Computed values

1. cubic HfSrO$_3$ (space group Pm-3m): TASK (remark: doubtful) hole effective mass (harmonic mean over directions) 1.323 m₀
2. MoWS$_2$Se$_2$ (space group Pm): PBE+D3(BJ) hole effective mass (harmonic mean over directions) 0.761 m₀